At the r²SCAN on HSE06 geometries level, Sn on Si's site next to a vacancy of Si in diamond cubic Si [Fd-3m] (charge -1, spin 1/2, about C2h symmetry, nucleus: Si with 3 Si at 2.34 to 2.40 Å and 1 Sn at 2.84 Å, with the most spin, mean of 4 alike) (remark: sensitive to the k-mesh) shows a Voronoi spin population of the atom of 0.163 electrons.
At the r²SCAN on HSE06 geometries level, interstitial Si in alpha-quartz SiO2 [P3221] (charge +1, spin 1/2, about C1 symmetry, nucleus: Si with 3 O at 1.59 to 1.62 Å and 1 Si at 2.30 Å, 2.3 Å from the atom with the most spin) (remark: the state is in doubt) shows a Voronoi spin population of the atom of 0.136 electrons.
At the PBEsol on HSE06 geometries level, the (F_C–V_Si) defect complex in 4H-SiC (4H polytype, charge 0, spin 1/2, on the hexagonal site of C and the quasi-cubic site of Si, about C1 symmetry, nucleus: Si with 4 C at 1.83 to 1.90 Å, 1.83 Å from the atom with the most spin, the highest in isotropic coupling's size of 3 such) shows a Voronoi spin population of the atom of 0.011 electrons.
At the DD-PBE0 on HSE06 geometries level, interstitial Hf in monoclinic HfO2 [P21/c] (charge +3, spin 1/2, about C1 symmetry, nucleus: Hf with 7 O at 2.02 to 2.38 Å and 1 Hf at 2.56 Å, part of the defect and with the most spin) shows a Voronoi spin population of the atom of 0.356 electrons.
At the HSE06 level, the (Al_Si–C_N) defect complex in β-Si3N4 [P63/m] (charge +1, spin 1/2, on the N site with 3 Si at a mean 1.73 Å, about C1 symmetry, nucleus: Si with 3 N at 1.71 to 1.73 Å and 1 C at 1.93 Å, 1.93 Å from the atom with the most spin, the lower in isotropic coupling's size of 2 such) shows a Voronoi spin population of the atom of 0.008 electrons, a site-projected net spin of s character (PAW sphere) of -0.001 electrons, a PAW-sphere p spin population of the atom of 0.001 electrons and a N_d↑ − N_d↓ in the atom's PAW sphere of 0.004 electrons.